ZnI2O6 [P3] / PBEsol+D3 (remark: doubtful: it includes the strain energy of another functional's geometry) / energy of formation: -0.6 eV per atom
Cd2ZnTe3 [I-4m2], Mn on the Zn site (MnZn), substituted fraction x = 1/5 / DFT (PBEsol) / lattice constant a: 4.490 Å / lattice constant c: 19.16 Å / mean distance from the doped site to its 4 nearest neighbours: 2.694 Å / change in volume per atom: 0.355 %
Sr2Bi [I4/mmm] / PBE+D3 (remark: doubtful: it includes the strain energy of another functional's geometry) / energy of formation: -0.8 eV per atom
RuB2 [Pmmn], neutral O interstitial, 24-atom cell / DFT (PBEsol) / density of states within about 0.4 eV of the Fermi level: 0.256 states/eV per atom